First-principles data

## Cu/Ru(0001) (single adatom, B step, triangular microfacet)
DFT-PBEsol results
remark: the same calculation in r2SCAN+rVV10 missed its lab check on metal adatoms
adatom binding energy at the foot of the step, relative to the free atom (negative if bound): -4.158 eV

## isolated Ir adatom at the A step of stepped Rh(111) (square microfacet)
r2SCAN+rVV10 results
remark: this method missed its lab check on metal adatoms; the adatom is metastable, as it's lower once it enters or rearranges the surface; the slab's magnetism may be an artefact
adatom binding energy at the foot of the step, relative to the free atom (negative if bound): -6.659 eV